Simulation summary

one Cl atom on isolated single-layer graphene with a 6-atom vacancy of one ring / RPBE-D3(0) on r²SCAN+rVV10 geometries (remark: barely checked against measurements; a lower site may be missing) / adsorption energy at the most favorable site (isolated-atom reference, positive if exothermic): 4.15 eV / E$_{ads}$(½ Cl$_{2}$) at the deepest site: -2.85 eV / lowest-energy-site energy relative to adsorption on the pristine layer: -3.16 eV
diamond (C), Mg–vacancy defect pair (Mg$_\text{C}$–V$_\text{C}$), net spin 2 μB at charge -2 and 1 μB at charge -3 / DFT-HSE06 (remark: an unsure charge correction; such values missed their lab check) / Franck–Condon energy E$_{FC}$ in final charge state -2, from the ground-state geometry of initial charge state -3: 0.04 eV / Huang–Rhys factor in charge state -2, starting from the geometry of charge state -3: 0.52 / effective phonon energy ħΩ in charge state -2, along the -2/-3 configuration coordinate: 86 meV / Franck–Condon energy E$_{FC}$ in final charge state -3, from the ground-state geometry of initial charge state -2: 0.04 eV / Huang–Rhys factor in charge state -3, starting from the geometry of charge state -2: 0.51 / effective phonon energy ħΩ in charge state -3, along the -2/-3 configuration coordinate: 87 meV
the reaction Al(C2H5)2(hfac)* → Al(C2H5)(hfac)* + C2H5* on Al/Cu-terminated η2-CuAl(001) (axes b < c < a), hfac: hexafluoroacetylacetonate / RPBE//rev-vdW-DF2 / barrier height from the adsorbed reactant to the transition state: 0.73 eV / apparent activation barrier, referenced to the gas-phase reactant: 0.05 eV
unsupported 6-cation-layer (001) slab cleaved from ferroelectric o-Hf$_{0.5}$Zr$_{0.5}$O$_{2}$ (Pca21), polar axis c, Hf and Zr in alternate planes, 1×2 cell, with 2 × (OH⁻ added on the positive face and H⁺ added on the negative face), doped with 1 Mg for Hf and 1 O vacancy per 53 Å² cell, dopants in the middle layers / r²SCAN+rVV10 (remark: not checked against measurements; the doped film is only metastable) / mean doping-induced bond-vector change in cation layer 1 from the positive polar face: 0.50 Å / mean doping-induced bond-vector change in cation layer 2 from the positive polar face: 0.45 Å / mean doping-induced bond-vector change in cation layer 3 from the positive polar face: 0.26 Å / mean doping-induced bond-vector change in cation layer 4 from the positive polar face: 0.07 Å / mean doping-induced bond-vector change in cation layer 5 from the positive polar face: 0.03 Å / mean doping-induced bond-vector change in cation layer 6 from the positive polar face: 0.02 Å
a-In–Ga–Zn–O with cation ratio In:Ga:Zn = 4:2:3, In atom (neighbours O at 2.11, 2.12, 2.13, 2.18, 2.19 and 2.36 Å; nearest metal Zn at 3.12 Å; 7.28 Å from the defect) at an O vacancy holding one H (charge 0; as H on metal; the missing O was bonded to 1 In, 1 Ga and 1 Zn; nearest metals Ga at 2.1 Å, Zn at 2.2 Å, In at 2.5 Å, Zn at 3.0 Å and Zn at 3.5 Å) / DFT-r2SCAN (remark: not checked against measurements; a learned potential made the glass; it may ionize in a larger cell; this method's Ga and In couplings were 30 to 70% too small in two measured radicals; the isotropic part lacks core polarization; this form is never the stable one in HSE06) / Fermi contact term for ¹¹⁵In: 62.6 MHz / ¹¹⁵In A-tensor principal value (smallest by absolute value): 61.4 MHz / middle eigenvalue of the In-115 hyperfine matrix (ordered by magnitude): 61.4 MHz / ¹¹⁵In hyperfine interaction along the principal axis of strongest coupling: 65.0 MHz
Si on Hf's site near the interface of monoclinic HfO2(001) on amorphous SiO2, 1.3 Å into the monoclinic HfO2 from interface 1, at a site bonded to 7 O / DFT-HSE06 (remark: one site in one model; a metastable level; this method missed its lab check) / vertical trap level, charge +1 to 0, above the monoclinic HfO$_{2}$ valence band edge: 2.80 eV / ionic relaxation energy in charge state 0 after a vertical transition from charge state +1: 1.82 eV / ΔQ = (Σ m$_{i}$ ΔR_i²)^½ between charge states +1 and 0: 4.2 amu^½ Å
F-substituted rutile GeO$_{2}$(110) (initially bare, 5.6 O/nm² replaced, 2 F per O), reaction O(surface) + 2 HF(g) → 2 F(surface) + H2O(g), 1.07 nm² cell / rev-vdW-DF2//r²SCAN+rVV10 (remark: not checked against measurements; sensitive to the slab's thickness) / average reaction energy from zero to this coverage: -0.95 eV / mean reaction energy between 3.7 nm⁻² and this coverage: -0.60 eV
diamond cubic Si, Ge–N defect pair (Ge$_\text{Si}$–N$_\text{i}$), net spin 1 μB at charge 0 and 0 μB at charge -1, in a metastable form at charge -1 / DFT-HSE06 (remark: such energies were too low in their lab check) / E$_{abs}$ for electron photoemission to the conduction band from q = -1 (vertical): 0.34 eV / vertical emission energy for radiative hole capture at charge state -1: 0.80 eV
the reaction CH3NC(CH3)NCH2* → CH3NC(CH3)N* + CH2* on Sc/Si-terminated ScSi(010) (axes c < a < b) / rev-vdW-DF2 (remark: this method missed its lab check) / barrier height from the adsorbed reactant to the transition state: 1.30 eV / apparent activation barrier, referenced to the gas-phase reactant: -2.01 eV
hydroxyl-covered anatase TiO$_{2}$(001) with a terminal OH density of 4.7 × 10¹⁴ cm⁻², C atom (bonded to O and 2 C; one of 2 alike) of intact adsorbed acetylacetone (enol), coverage 0.78 per nm² / PBEsol ΔSCF on r²SCAN+rVV10 geometries (remark: not checked against measurements; the real surface's full reconstruction is left out; less sure, as electrons probably drifted into a level that the hole pulls down) / carbon 1s core-level binding-energy shift relative to C bonded to O and 2 C in gaseous Hacac, C-O 1.25 Å, C-C 1.43 to 1.50 Å: 0.04 eV
reaction Ru(cymene)(chd)* + O* → Ru(cyclo[CH2CHCHCHCHCH])(cymene)* + OH* on Ru(0001) precovered with 5.0 O per nm², 1.59 nm² cell, chd: 1,3-cyclohexadiene, cymene: p-cymene / harmonic transition-state theory on RPBE//rev-vdW-DF2 (remark: may be too fast, as any rise to the separated fragments isn't counted) / log10 of the forward rate constant in s⁻¹ at 200 °C, per site at unit coverages: 3.0 / log10 of the forward rate constant in s⁻¹ at 300 °C, per site at unit coverages: 4.8 / log10 of the forward rate constant in s⁻¹ at 400 °C, per site at unit coverages: 6.1
O_i near the a-Al$_{2}$O$_{3}$/a-InGaZnO$_{4}$ interface, 4.4 Å into the amorphous InGaZnO4 from interface 1, bonded to 2 O at charge +2, bonded to 2 Ga + 1 Zn at charge -2 / DFT-HSE06 (remark: one site in one model; the defect moves or rebonds away from this site; this method missed its lab check) / isotropic part of the 17O hyperfine tensor at the atom with the largest spin, charge state -1: -99.0 MHz